CaHgCl4 (P-4m2) by PBE+D3(BJ) → harmonic mean of the directional hole effective masses 1.152 m_e
In2GaP3 (I-4m2), -3% biaxial strain in the (110) plane by WC → harmonic mean of the directional hole effective masses 0.151 m_e
PbSnO2 (P4mm) by GGA-PBE → harmonic mean of the directional hole effective masses 1.781 m_e
ordered In0.8Al0.2As (R3m) by r²SCAN+D3(BJ) → harmonic mean of the directional hole effective masses 0.086 m_e